Calculated properties

compound, space group, system, functional, Voigt–Reuss–Hill shear modulus [GPa], E_VRH [GPa], second-order elastic constant C11 [GPa], second-order elastic constant C12 [GPa], second-order elastic constant C13 [GPa], second-order elastic constant C33 [GPa], measured
GaP, "P63mc, no. 186", at the lattice parameters of GaAs, PET-MAD-S 1.6+D3(BJ) (machine-learned potential), 45.65, 104.6, 115.6, 22.99, 9.14, 129.2, "unstrained GaP (F-43m): shear modulus = 56.5 GPa, Young's modulus = 140 GPa"